Mg₂ZnO₃ (space group #164), (0001) plane strained biaxially by +2.4%
functional: GGA-PBE
hole effective mass (harmonic mean over directions): 1.120 m_e
strain energy per atom: 12.01 meV atom⁻¹
mean in-plane normal stress in the tension-positive convention: 7.811 GPa

HfGeSi2O8 (space group Imm2), at 5 GPa
functional: GGA-PBEsol
hole effective mass (harmonic mean over directions): 1.523 m_e

YSc₂AlN₄ (space group #139)
functional: LAK
hole effective mass (harmonic mean over directions): 0.409 m_e

TiO₂-II (space group #60), uniaxial strain ∥ [001]: -0.5%
functional: DFT-LDA
hole effective mass (harmonic mean over directions): 1.455 m_e
strain energy per atom: 0.245 meV atom⁻¹
uniaxial stress σ (positive in tension): -1.356 GPa
expt.: unstrained TiO2 (anatase, I41/amd): hole mass 0.8 m_e

Pb2SSe (space group Amm2)
functional: DFT-LDA
hole effective mass (harmonic mean over directions): 0.233 m_e

Pb₂HfSnO₆ (space group #225)
functional: GGA-PBEsol
remark: doubtful
hole effective mass (harmonic mean over directions): 0.776 m_e

HfZrSi₂O₈ (space group #119)
functional: r²SCAN
hole effective mass (harmonic mean over directions): 2.362 m_e

Mg₂ZrO₄ (space group #74), ε = +3% along [010], all other strain components zero
functional: GGA-PBEsol
remark: doubtful
hole effective mass (harmonic mean over directions): 1.329 m_e

GeSiO₄ (space group #4), (001) plane strained biaxially by +0.75%
functional: GGA-PBE
remark: doubtful
hole effective mass (harmonic mean over directions): 2.977 m_e

WMoSe₄ (space group #187), (0001) plane strained biaxially by +1%
functional: GLLB-SC
hole effective mass (harmonic mean over directions): 0.851 m_e

MoSeTe (space group #160)
functional: r²SCAN+rVV10
hole effective mass (harmonic mean over directions): 1.075 m_e

Y₃Sc₂InN₆ (space group #156)
functional: WC
hole effective mass (harmonic mean over directions): 0.428 m_e

YAlN₂ (space group #156), (0001) plane strained biaxially by -0.8%
functional: GGA-PBEsol
hole effective mass (harmonic mean over directions): 1.502 m_e
strain energy per atom: 1.087 meV atom⁻¹
mean in-plane normal stress in the tension-positive convention: -1.360 GPa

InGa3Al2N6 (space group Cm)
functional: GGA-PBE
hole effective mass (harmonic mean over directions): 0.550 m_e

Sc2ZrN2S2 (space group P-6m2)
functional: GGA-PBE
hole effective mass (harmonic mean over directions): 0.247 m_e

InGaSe₂ (space group #160)
functional: PBE+D3(BJ)
hole effective mass (harmonic mean over directions): 0.119 m_e